DFT results

r2SCAN meta-GGA run on sodium protactinium fluoride Na3PaF8 (I4/mmm, no. 139), uniaxial strain ∥ [001]: +1.2% (remark: doubtful) finished: hole effective mass mh* harmonically averaged over directions = 2.924 m_0
DFT (PBEsol) run on hawleyite (CdS) finished: hole effective mass mh* harmonically averaged over directions = 0.271 m_0; vs expt.: CdS (phase not stated): hole mass 0.8 m_e (weighted average)
DFT (PBEsol) run on Ga2AlPAs2 (C2, no. 5), under biaxial strain of +0.75% in the (001) plane finished: hole effective mass mh* harmonically averaged over directions = 0.164 m_0, total energy per atom referenced to zero strain = 0.836 meV per atom, ⟨σ∥⟩ (tension positive) = 0.873 GPa
DFT (PBE) run on magnesium lanthanum oxide MgLa2O4 (I4/mmm, no. 139), uniaxial strain ∥ [110]: +1.6% (remark: doubtful) finished: hole effective mass mh* harmonically averaged over directions = 1.780 m_0
DFT (PBEsol) run on Y2TiSiO7 (Cm, no. 8) (remark: doubtful) finished: hole effective mass mh* harmonically averaged over directions = 3.384 m_0
DFT (PBEsol) run on Hf3ZrO8 (Pmm2), -1% uniaxial strain along [001] (remark: doubtful) finished: hole effective mass mh* harmonically averaged over directions = 2.357 m_0
DFT (PBEsol) run on cesium sodium fluoride CsNaF2 (P4/mmm, no. 123) (remark: doubtful) finished: hole effective mass mh* harmonically averaged over directions = 1.337 m_0
DFT (PBEsol) run on lanthanum scandium aluminum oxide LaSc5Al2O12 (Cm, no. 8), keeping the LaY5Al2O12 lattice (remark: doubtful) finished: hole effective mass mh* harmonically averaged over directions = 2.760 m_0
rSCAN run on barium lead zirconium oxide BaPbZr2O6 (Pmm2, no. 25), +3% biaxial strain in (001), no Poisson relaxation (remark: doubtful) finished: hole effective mass mh* harmonically averaged over directions = 1.661 m_0
DFT-LDA run on rhombohedral LiNbO3 (R3c, no. 161), at a pressure of 1.5 GPa (remark: doubtful) finished: hole effective mass mh* harmonically averaged over directions = 1.799 m_0
DFT (PBE) run on cesium sodium gold chloride Cs2NaAuCl6 (I4/mmm, no. 139), under biaxial strain of +2.4% in the (110) plane finished: hole effective mass mh* harmonically averaged over directions = 2.576 m_0, total energy per atom referenced to zero strain = 1.825 meV per atom, ⟨σ∥⟩ (tension positive) = 0.518 GPa
r2SCAN meta-GGA run on lead zirconium oxide Pb3Zr2O7 (I4/mmm, no. 139), at a pressure of 12 GPa finished: hole effective mass mh* harmonically averaged over directions = 0.516 m_0
mBJ run on AgNbO3 (Pm-3m), on the lattice of NaNbO3 finished: hole effective mass mh* harmonically averaged over directions = 1.526 m_0
DFT (PBE) run on InGaSeTe, freestanding sheet, both in-plane lattice constants changed by -1.2% finished: hole effective mass mh* harmonically averaged over directions = 0.197 m_0
WC run on alpha-Sr3P2O8 (R-3m), -1% uniaxial strain along [11-20] finished: hole effective mass mh* harmonically averaged over directions = 1.853 m_0, total energy per atom referenced to zero strain = 0.543 meV per atom, axial stress under uniaxial loading (tensile positive) = -1.428 GPa
DFT (PBEsol) run on rhombohedral BiAlO3 (R3c, no. 161), uniaxial strain ∥ [0001]: +2.4% (remark: doubtful) finished: hole effective mass mh* harmonically averaged over directions = 2.039 m_0